Simulation summary

We ran DFT (r2SCAN) on CrLiTe₂ [P3̄m1, trigonal] and found that its mass per unit volume is 5.54 g/cc, its energy above the convex hull of competing phases is -18 meV/atom and its energy of cohesion is 3.15 eV atom⁻¹.

When V₆SrO₁₅ [P1, triclinic] is calculated with r2SCAN+U, the mass per unit volume is 3.92 g/cc and the energy above the convex hull of competing phases is 1 meV/atom.

When a neutral vacancy on the N sublattice in TiBeN₂ [P6₃mc, hexagonal] is calculated with DFT (r2SCAN), the net magnetic moment of the vacancy supercell relative to the pristine supercell is 0.00 μB.

When YRbTe₄ [P4/nbm, tetragonal] is calculated with r2SCAN+rVV10, the calculated energy gap is 0.34 eV.

When Cs2Cd2AsI3 [P-4m2] is calculated with r2SCAN+rVV10, the shear modulus μ is 10 GPa and the Young modulus is 27 GPa.

We ran r2SCAN+U+rVV10 on TcCuO₄ [R3̄, rhombohedral] and found that its ΔE_f is -1.28 eV atom⁻¹.

We ran DFT (r2SCAN) on potassium niobate (KNbO₃) [Pm3̄m, cubic] and found that its mass per unit volume is 4.68 g/cc, its energy above the convex hull of competing phases is 9 meV/atom and its energy of cohesion is 5.93 eV atom⁻¹. As measured, it has a density of 4.634 g/cm³ (cubic perovskite, calculated from crystal structure).

We ran DFT (LDA) on Al₄NiErGe₂ [R3̄m, rhombohedral] and found that its cell volume per atom is 17.5 Å^3/atom.

We ran r2SCAN0 on Zr₅MgBa₂₄O₃₆ [P1̄, triclinic] and found that its mass per unit volume is 6.05 g/cc and its energy above the convex hull of competing phases is 86 meV/atom.

When Cu₂Ba₂Te [R3̄m, rhombohedral] is calculated with DFT (PBEsol), the magnetization M is 0.00 μ_B/atom.

When Pt₃Zr₂Y₃ [P6₃/mcm, hexagonal] is calculated with DFT (r2SCAN), the cell volume per atom is 22.3 Å^3/atom.

When Nb₈O [Fmmm, orthorhombic] is calculated with DFT (r2SCAN), the ΔE_f is -0.47 eV atom⁻¹.

We ran DFT (r2SCAN) on Ba3Ge2S2 [P2/c] and found that its magnetization M is 0.00 μ_B/atom.

We ran DFT (r2SCAN) on InPtMg [F4̄3m, cubic] and found that its shear modulus μ is 24 GPa and its Young modulus is 67 GPa.

When the (112̄0) face of MoMn₃CoN₅ [P6₃mc, hexagonal] is calculated with learned potential, on a structure that it relaxed and DFT didn't, the hydrogen adsorption energy predicted by a machine-learning interatomic potential on a structure optimised by the potential rather than by DFT is -0.95 eV.

We ran r2SCANh on Nb₂Ta₁₅Ti₂Bi₅O₅₄ [P1, triclinic] and found that its calculated energy gap is 3.38 eV.

When Al₆Au₅O₁₂ [P6̄2m, hexagonal] is calculated with DFT (r2SCAN), the mass per unit volume is 8.56 g/cc, the energy above the convex hull of competing phases is 18 meV/atom, the energy of cohesion is 5.33 eV atom⁻¹ and the N(E_F) is 0.26 per eV per atom.

When sodium germanate (Na₂GeO₃) [Cmc2₁, orthorhombic] is calculated with hybrid DFT (HSE06), the calculated minimum direct energy gap is 5.16 eV.

When calcite calcium carbonate [R3̄c, rhombohedral] is calculated with hybrid DFT (HSE06), the calculated minimum direct energy gap is 7.31 eV.

We ran DFT (r2SCAN) on Ir₂Rh [P3̄m1, trigonal] and found that its mass per unit volume is 19.21 g/cc, its energy above the convex hull of competing phases is 10 meV/atom, its energy of cohesion is 6.58 eV atom⁻¹ and its N(E_F) is 0.92 per eV per atom.

When the (101̄2) face of Zn₁₆BeCa₇Sb₁₆ [P3m1, trigonal] is calculated with DFT (r2SCAN), the surface energy is 0.43 J/m2.

We ran DFT (r2SCAN) on the (001) face of Cd₃Cs₂Te₄ [Ibam, orthorhombic] and found that its surface energy is 0.18 J/m2.

When Al₂BiS₄ [P4/nnc, tetragonal] is calculated with hybrid DFT (HSE06), the calculated minimum direct energy gap is 3.50 eV and the calculated E_gap with SO coupling is 2.37 eV.

When Ga₄Zn₃Ge₃N₁₀ [P2₁, monoclinic] is calculated with hybrid DFT (HSE06), the calculated minimum direct energy gap is 3.19 eV, the calculated E_gap with SO coupling is 3.19 eV, the mass per unit volume is 6.09 g/cc and the energy above the convex hull of competing phases is 2 meV/atom.